Simulation summary

With rev-vdW-DF2, we obtain for an ordered monolayer of the phosphonic acid C12H24F3O3P (R-PO(OH)2 → RPO3H* + ½ H2, R = 12,12,12-trifluorododecyl) on clean RuAl(110) (remark: not checked against measurements; r2SCAN+rVV10's magnetism here may be an artefact; a small difference, which magnifies errors) a ΔE per added molecule (3.19 → 3.99 molecules/nm², ΔE < 0 favorable) of -2.3 eV.
With BEEF-vdW on rev-vdW-DF2 geometries, we obtain for an ordered monolayer of the thiol C11H22S (R-SH → RS* + H*, R = undec-10-enyl, H* on a surface anion) on clean rutile TiO2 (110) surface (remark: not checked against measurements; sensitive to the slab's thickness; a small difference, which magnifies errors; at one density or more, protons moved, so the layer isn't quite the equation's product) a ΔE per added molecule (2.61 → 3.49 molecules/nm², ΔE < 0 favorable) of -1.0 eV.